Computed values

Compound; Case; Method; Remark; Result
gaseous Ru(dmae); name: (2-dimethylaminoethoxo)ruthenium; ωB97M-V//ωB97X-D3(BJ); -; "Ru 5s contribution to the orbital occupied by the extra electron at the optimized anion geometry 71 %; portion of the geometry-optimised anion's extra-electron orbital falling outside the shells occupied in the free atoms 19 %; r_rms (added-electron orbital, anion at its optimized geometry) 2.5 Å"
gaseous Ru(NH2); name: amidoruthenium; ωB97M-V//ωB97X-D3(BJ); "a ground state's spin is unsure; spin-contaminated"; "Ru 5s contribution to the orbital occupied by the extra electron at the optimized anion geometry 82 %; Ru 4d contribution to the orbital occupied by the extra electron at the optimized anion geometry 8 %; portion of the geometry-optimised anion's extra-electron orbital falling outside the shells occupied in the free atoms 8 %; r_rms (added-electron orbital, anion at its optimized geometry) 2.6 Å"
gaseous Ru(chd); name: (1,3-cyclohexadiene)ruthenium; ωB97M-V//ωB97X-D3(BJ); -; "Ru 5s contribution to the orbital occupied by the extra electron at the optimized anion geometry 67 %; Ru 4d contribution to the orbital occupied by the extra electron at the optimized anion geometry 6 %; portion of the geometry-optimised anion's extra-electron orbital falling outside the shells occupied in the free atoms 20 %; r_rms (added-electron orbital, anion at its optimized geometry) 2.9 Å"
gaseous Ru(C2H4); name: (ethylene)ruthenium; ωB97M-V//ωB97X-D3(BJ); spin-contaminated; "Ru 5s contribution to the orbital occupied by the extra electron at the optimized anion geometry 77 %; Ru 4d contribution to the orbital occupied by the extra electron at the optimized anion geometry 6 %; portion of the geometry-optimised anion's extra-electron orbital falling outside the shells occupied in the free atoms 14 %; r_rms (added-electron orbital, anion at its optimized geometry) 2.9 Å"